Simulation summary

ML NbOBr2 (structure type: NbOI2), at +2% strain along the metal-oxygen chain axis with the other axis held, in a form with the cell's two metals shifted opposite ways, on the polar form's lattice; r2SCAN+rVV10 (remark: not checked against measurements); total energy with respect to the polar structure 15.89 meV per 8-atom cell
titanium disilicide (Fddd, orthorhombic), interstitial I (I_i) diffusion, ground state I on a Si site with the Si atom pushed out, a < b < c, highest saddle for diffusion in the (010) plane, I coordinated by 4 Ti and 6 Si, host Si off lattice sites; DFT (r2SCAN) (remark: rough, from a coarse k-mesh); relaxation volume ΔV_rel 34.8 Å3
bare GaAs(110), C atom (bonded to H, 2 C and Co; one of 5 alike) of intact adsorbed CoCp(CO)2, coverage 0.74 per nm²; r2SCAN+rVV10; C–H bond length 1.08 Å; smallest bonded C–C distance 1.40 Å; C-C bond length (max) 1.44 Å; C–Co bond length 2.10 Å; perpendicular height above the outermost heavy atom of the adsorbate-free substrate 3.8 Å
amorphous SnO2, reaction Sn-O + H2 → Sn-H + H-O of one molecule with one Sn-O bond, at one 2.03 Å bond picked as typical, with the attacked Sn bonded to 6 O, and the leaving O to 3 Sn at angles of 107° and 127° to the bond; r2SCAN+rVV10 (remark: a learned potential made the glass; reducing the cations instead may be far more favourable; the attacked bond doesn't fully break); ZPE of the transition state minus that of the free gas and the empty glass 0.10 eV
wurtzite GaN (P63mc), B on Ga's site next to Mn on Ga's site, charge 0, spin 2, about C1 symmetry, nucleus: Mn with 4 N at 1.98 to 2.00 Å, part of the defect and with the most spin; hybrid DFT (HSE06) (remark: transition-metal guests' couplings missed their lab check; the orbital term is left out, and may be large); principal value of A(⁵⁵Mn) with the smallest absolute value -61.0 MHz; ⁵⁵Mn principal hyperfine coupling constant of intermediate magnitude -101 MHz; largest-magnitude principal value of the ⁵⁵Mn hyperfine tensor -124 MHz; ⁵⁵Mn A_iso (core-polarisation contribution) -238 MHz
alpha-aluminium oxide (R-3c, rhombohedral), (Cl_O–F_O) defect complex, charge -2, atom: Cl with 4 Al at 2.19 to 2.48 Å, 1 F at 2.34 Å and 5 O at 2.69 to 2.71 Å, part of the defect; r2SCAN ΔSCF (remark: such values missed their lab check, which had only other elements); Cl 2p XPS chemical shift vs. Cl on the O site (q = +1) -2.21 eV; Cl 2p BE shift due to initial-state effects, relative to the Cl-on-O defect at q = +1 -1.96 eV; core-hole screening contribution to the Cl 2p binding-energy shift with respect to substitutional Cl_O with charge +1 -0.25 eV
SnO2 (tetragonal, P42/mnm) with 4.17% V occupancy of the Sn site (1.1×10²¹ cm⁻³), non-SOC calculation, ordered array of neutral impurities, host at its undoped r2SCAN lattice constants; LAK on r2SCAN geometries (remark: not checked against measurements); Ē(third-lowest majority-spin V d level, CB) − E_VBM 5.06 eV; bottom of the third-lowest majority-spin V d level in the conduction band (above the valence band edge) 4.86 eV; top of the third-lowest majority-spin V d level in the conduction band (above the valence band edge) 5.44 eV; filling of the third-lowest conduction-band V d level (majority spin) 0.0 %; share on V of the third-lowest majority-spin V d level in the conduction band 53 %
Al7BN8 (Cm, monoclinic), Ti_i center, atomically ordered alloy; r2SCAN with HSE06 band edges (remark: a lower state may be missing; a further charge may be stable); highest stable charge q 4 e; lowest stable charge state -2 e
surface reaction (CH3)3CNH2_ads → CH3C(CH2)(CH3)NH2_ads + H_ads on Ru(0001) with 4.9 × 10¹⁴ cm⁻² of preadsorbed C2H5, A = 1.02 nm²; optB88-vdW//rev-vdW-DF2 (remark: the same calculation in rev-vdW-DF2 missed its lab check on clean surfaces' barriers; the layer rearranges into a higher form than its reference, and a lower one may exist; the layer has a lower arrangement that the search missed; the search may have missed a lower arrangement of the layer); E_a from the adsorbed reactant 0.87 eV
the reaction Ti(C2H5)CpCl2* → TiCpCl2* + C2H5* on Al-terminated γ-TiAl(110); optB88-vdW//rev-vdW-DF2 (remark: the same calculation in rev-vdW-DF2 missed its lab check; the program warned about an electronic state); E_a from the adsorbed reactant 0.73 eV
amorphous ternary oxide containing indium and gallium in a mole ratio of 1 to 2, O atom (bonded to 1 In and 2 Ga; to 2 In and 1 Ga without the defect; 1.58 Å from the defect) at an O vacancy (charge +2; the missing O was bonded to 2 Ga; nearest metals Ga at 1.9 Å, Ga at 2.7 Å, Ga at 2.8 Å, In at 2.8 Å and Ga at 3.1 Å); DFT (r2SCAN) (remark: such values missed their lab check; a learned potential made the glass); C_Q(¹⁷O) 4.85 MHz; quadrupole asymmetry parameter η 0.70
zinc-blende SiGe, Ir_Si center, an ordered alloy, charge -1, atom: Si with 4 Ge at 2.39 to 2.40 Å, 4.1 Å from the defect; PBEsol ΔSCF on r2SCAN geometries (remark: such values missed their lab check; metastable, as the same atoms form a lower defect; the ground state's spin is unsure; one k-point can split like atoms by about 0.3 eV; the frozen core may make Si's shifts 10 to 20% too large); Si 2p core-level shift (CLS) referenced to the ideal bulk crystal -0.44 eV
Y substitution for Hf at the (100) twin boundary in m-HfO2, most stable site, charge -1, one solute atom per 1.10 nm²; DFT (r2SCAN) (remark: no finite-size charge correction); shortest Y-O distance from the solute 2.17 Å; net atomic charge of the Y solute (Bader) 2.24 e; Y solute Voronoi volume 10.9 Å3
amorphous ternary oxide containing gallium and zinc in a mole ratio of 1 to 5, Ga atom (bonded to 4 O; 3.51 Å from the defect) at an O vacancy holding one H (charge -1; as H on metal; the missing O was bonded to 4 Zn; nearest metals Zn at 1.9 Å, Zn at 2.0 Å, Zn at 2.1 Å, Zn at 2.2 Å and Zn at 3.4 Å); DFT (r2SCAN) (remark: such values missed their lab check; a learned potential made the glass; it may ionize in a larger cell; metals trap two of the electrons, and in HSE06 such forms are almost never as stable as charge +1; the sign means little, as η is near 1); ⁷¹Ga quadrupole coupling C_Q (eQV_zz/h) -11.6 MHz; quadrupole asymmetry parameter η 0.96
the reaction HI* + F* → HF* + I* on Rh(111) precovered with 11.9 F per nm², 1.01 nm² cell; r2SCAN+rVV10//rev-vdW-DF2 (remark: the same calculation in rev-vdW-DF2 missed its lab check on clean surfaces' barriers; an adsorbed state may be short-lived; the path may rise further; only an estimate, as no saddle converged; the slab's lower magnetic state isn't used; the top lies below the separated reactants or products); activation energy E_a (reference: reactants adsorbed separately) -0.25 eV; E_a,rev (from separately adsorbed products) 2.31 eV
isolated Ni adatom on Cu(100) under 1.5% biaxial compressive strain; transition-state theory on r2SCAN+rVV10 (remark: not checked against measurements; the prefactor is assumed, and may be tenfold off); surface exchange rate per path for the adatom at 25 °C 6.6e-05 s⁻¹; surface exchange rate per path for the adatom at 100 °C 0.15 s⁻¹; surface exchange rate per path for the adatom at 250 °C 1000 s⁻¹; surface exchange rate per path for the adatom at 400 °C 140000 s⁻¹
aluminium (Fm-3m, cubic), randomly placed Zn atoms on Al sites, 25.0 for every 100 atomic sites of the perfect crystal; DFT (PBEsol); typical spacing from one zinc atom to the closest other zinc atom 2.78 Å; typical separation of Zn from its nearest Al neighbour 2.77 Å; typical spacing from one aluminum atom to the closest other aluminum atom 2.79 Å
transition state of the gas-phase reaction Ru(C2H5)Cp(CO)2 + SiH3OH → Ru(OSiH3)Cp(CO)2 + C2H6, singlet path, step 1 of 2; second reactant: a molecular model of a lone silanol, in its smallest model; surface modeled: silica; ωB97X-D3(BJ); interatomic distance R(Ru-C) for the bond cleaved during the reaction 2.41 Å; Mayer bond index of the Ru-C bond that the reaction cleaves 0.47; interatomic distance R(H-O) for the bond cleaved during the reaction 1.57 Å; Mayer bond index of the H-O bond that the reaction cleaves 0.18; r_Ru–O (bond formed during the reaction) 2.94 Å; Mayer bond index of the Ru-O bond that the reaction creates 0.06
the reaction Al(N(CH3)2)2(acac)* → Al(N(CH3)2)(acac)* + N(CH3)2* on Al/Cu-terminated θ-CuAl2(101), acac: acetylacetonate; optB88-vdW//rev-vdW-DF2 (remark: this method puts whole depositions too far uphill); energy of reaction with all species adsorbed separately -0.38 eV
hexagonal La2O3 (P-3m1), Cr on La's site, charge -2, spin 5/2, about C1 symmetry, nucleus: O with 1 Cr at 2.03 Å and 3 La at 2.35 to 2.43 Å, 2.03 Å from the atom with the most spin, mean of 2 alike; PBEsol on HSE06 geometries (remark: this charge is never the stable one; the ground state is unsure); isotropic ¹⁷O hyperfine constant A_iso 1.12 MHz; ¹⁷O anisotropic hfi parameter (A∥ − a)/2 1.08 MHz; ¹⁷O NQCC -1.58 MHz; spin-up minus spin-down electron count in the atom's Voronoi cell 0.090 electrons
HfC (Fm-3m), Cl trapped at a vacancy of C, Cl next to 6 Hf; DFT (r2SCAN); lowest of the three local vibrational mode energies of Cl (host atoms fixed) 43 meV; intermediate ħω of the three localized Cl modes in a rigid host lattice 43 meV; highest of the three localised-mode energies of chlorine (frozen host) 43 meV
bare tetragonal SrTiO3(001), TiO2-ended, ordered monolayer of the thiol C6H6S (R-SH → RS* + H*, R = phenyl, H* on a surface anion), 4.95 molecules per nm², 3 per cell; rev-vdW-DF2 (remark: this kind of calculation missed its lab check; such tilts were far too large; not every molecule is bonded to the surface; protons moved, so the layer isn't quite the equation's product); average chain tilt angle with respect to the surface normal 73.7 deg
amorphous In-Zn oxide (In:Zn = 1:2), H atom (neighbours Zn at 1.73 Å (which has 3 O), In at 1.82 Å (3 O); nearest O at 2.58 and 2.64 Å) at an O vacancy with two H 4.3 Å away (charge 0; as two H on metals; the missing O was bonded to 4 In; the metals nearest to the vacant site are In at 2.2 Å, In at 2.7 Å, In at 2.7 Å, In at 2.9 Å and Zn at 3.0 Å); DFT (r2SCAN) (remark: such values missed their lab check, which had only other elements; a learned potential made the glass; includes a lasting rearrangement of the glass); ²H NMR quadrupolar coupling parameter C_Q 0.052 MHz; quadrupole asymmetry parameter η 0.62
first transition state in the aqueous cleavage of the Si-C bond of Si(OH)2F-CH2SiH3 (a cluster model of SiC or SiCO) by HF with H3O⁺, 3 further explicit waters, etchant at 1 mol/L, its parts already together, associative path; at this point: Si-F forms and H transfer; B3LYP-D4/C-PCM; r(Si–C_leaving) 1.844 Å; absolute value of the imaginary frequency 233 cm⁻¹; internuclear distance of the nascent Si–F bond 2.216 Å; forming bond–leaving group bond angle 83 deg
clean amorphous InGaZnO4 surface, one impact of a neutral 5 eV H atom, θ = 0°, aim point 0.1 Å from the topmost In atom, impact parameters 1.69 Å to O at the top and 0.10 Å to In at 1.2 Å below the top, T = 0 K; r2SCAN molecular dynamics (remark: one trajectory, not a mean; a learned potential made the glass); maximum Ga recoil energy in the slab 0.01 eV; maximum Zn recoil energy in the slab 0.00 eV
amorphous ternary oxide containing indium and zinc in a mole ratio of 5 to 1, O atom (bonded to 3 In and 1 Zn; to 4 In and 1 Zn without the defect; 3.41 Å from the defect) at interstitial H (charge -1; as a hydroxyl; nearest metals In at 2.6 Å, In at 2.7 Å, In at 2.7 Å, In at 3.0 Å and In at 3.1 Å); HSE06 on r2SCAN geometries (remark: such values missed their lab check; a learned potential made the glass; it may ionize in a larger cell; metals trap two of the electrons, and in HSE06 such forms are almost never as stable as charge +1; includes a lasting rearrangement of the glass); C_Q(¹⁷O) 3.41 MHz
interstitial H in amorphous In-Sn oxide (In:Sn = 5:1), 155-atom sample no. 4; HISS (remark: a learned potential made the glass; not checked against measurements); E_c − E(+1/-1) between the ground-state sites of the two charge states (q = -1: hydride only) -0.99 eV; (+1/-1) charge transition level below the conduction band minimum, between the most stable site of each charge state -0.53 eV
amorphous ternary oxide containing indium and gallium in a mole ratio of 1 to 1, O atom (of a hydroxyl; neighbours Ga at 2.12 Å (which has 4 O), In at 2.15 Å (6 O), In at 2.24 Å (6 O); H at 0.978 Å; 0.98 Å from the defect) at an O vacancy holding two H (charge +2; as one H on metal and a hydroxyl; the missing O was bonded to 2 In and 2 Ga; nearest metals Ga at 2.0 Å, In at 2.3 Å, Ga at 2.3 Å, In at 3.0 Å and In at 3.3 Å); HSE06 on r2SCAN geometries (remark: such values missed their lab check; a learned potential made the glass); C_Q(¹⁷O) -5.26 MHz; quadrupole asymmetry parameter η 0.51
vapor-phase conversion of NbBr5 to Nb(CH3CH(CH3)O)Br4 by protonolysis with CH3CH(CH3)OH (byproduct HBr); ωB97X-D3(BJ); Nb–Br interatomic distance for the bond that reacts in the first reactant 2.45 Å; Nb–Br Mayer bond order in the first reactant (reacting bond) 1.16; atomic charge of Nb in the first reactant from Hirshfeld population analysis 0.61 e; second reactant's reacting H–O bond length 0.96 Å; Mayer bond order of the second reactant's reacting hydrogen–oxygen bond 0.98
short-circuited Pt(111)/wurtzite AlN(0001)/Pt(111) capacitor, 8 cation planes thick, fcc Pt strained to fit the film, abrupt single-domain model, with 1/3 N added for each outermost cation at its top interface, polarized toward the top interface; r2SCAN+rVV10 (remark: not checked against measurements; an electrode reconstructed); out-of-plane zero-field polarization of the structure at the film center, relative to the layered hexagonal phase 133.8 μC cm⁻²; mid-film electric displacement 132.7 μC cm⁻²; out-of-plane lattice strain in the center of the film relative to bulk under the same in-plane strain -0.1 %
4H-carborundum, (Al_Si–Be_Si) defect complex, 4H polytype, charge 0, spin 1/2, on the hexagonal site of Si and the quasi-cubic site of Si, about Cs symmetry, nucleus: Si with 4 C at 1.87 to 1.90 Å, 1.87 Å from the atom with the most spin, mean of 2 alike, the higher in isotropic coupling's size of 2 such; DD-PBE0 on HSE06 geometries (remark: the ground state is unsure; may be spin-contaminated; the isotropic part lacks core polarization); isotropic hyperfine interaction with the ²⁹Si nucleus 15.2 MHz; anisotropic part b of the silicon-29 hyperfine interaction (where A∥ = a + 2b) 0.39 MHz
amorphous HfO2 on amorphous InGaZnO4, O atom (bonded to 3 Hf at 2.09 to 2.11 Å; 2.2 Å into the amorphous HfO2 from the interface) in a stack; HSE06 ΔSCF (remark: atoms' shifts narrowly missed their lab check; one small model of the interface); ΔBE(O 1s) vs. the amorphous HfO2 interior mean -0.15 eV